Computed values

Fr3Al2H9 in P63/mmc | r²SCAN | mean Bader charge (Fr): 0.83 e | mean Bader charge (Al): 2.34 e | mean Bader charge (H): -0.80 e
Sc3NbPd12 in P4/mmm | r²SCAN | mean Bader charge (Sc): 1.66 e | mean Bader charge (Nb): 1.52 e | mean Bader charge (Pd): -0.54 e
Bi3Y10Sb3 in P-62m, hexagonal | r²SCAN+rVV10 | mean Bader charge (Y): 1.25 e | mean Bader charge (Bi): -2.02 e | mean Bader charge (Sb): -2.14 e
C18H18N4O6 in P1, triclinic | r²SCAN+rVV10 | mean Bader charge (C): 0.32 e | mean Bader charge (H): 0.15 e | mean Bader charge (O): -0.98 e | mean Bader charge (N): -0.65 e